With r2SCAN shifted to the HSE06 gap, we obtain for LaAsO4 (lanthanum arsenate) (#141) a refractive index at 589 nm (across c) of 1.79 and a refractive index at 589 nm (along c) of 1.86.

Calculations on NaPrFeH6 (#156) with r2SCAN shifted to the HSE06 gap yield a refractive index at 589 nm (across c) of 2.38 and a refractive index at 589 nm (along c) of 2.23.

Calculations on AlAsSe4 (#15) with r2SCAN+rVV10 shifted to the HSE06 gap yield a refractive index at 589 nm (at 42° from a) of 2.64, a refractive index at 589 nm (at 18° from c) of 3.02 and a refractive index at 589 nm (along b) of 3.03.

With r2SCAN shifted to the HSE06 gap, we obtain for Sr3Y2O6 (#139) a refractive index at 589 nm (across c) of 1.87 and a refractive index at 589 nm (along c) of 1.94.

With r2SCAN shifted to the HSE06 gap, we obtain for CuCmS2 (#14) a refractive index at 589 nm (along a) of 3.13, a refractive index at 589 nm (along b) of 3.29 and a refractive index at 589 nm (perpendicular to the ab plane) of 3.32.

With r2SCAN shifted to the HSE06 gap, we obtain for PbGdAgS3 (C2/m) a refractive index at 589 nm (along c) of 2.99, a refractive index at 589 nm (along b) of 3.15 and a refractive index at 589 nm (perpendicular to the bc plane) of 3.32.

Calculations on Na2Bi2PaSe6 (C2/m) with r2SCAN+rVV10 shifted to the HSE06 gap yield a refractive index at 589 nm (perpendicular to the ab plane) of 2.60, a refractive index at 589 nm (along b) of 2.95 and a refractive index at 589 nm (along a) of 2.97.

With r2SCAN shifted to the HSE06 gap, we obtain for La3NpO4Cl4 (#99) a refractive index at 589 nm (across c) of 2.03 and a refractive index at 589 nm (along c) of 1.97.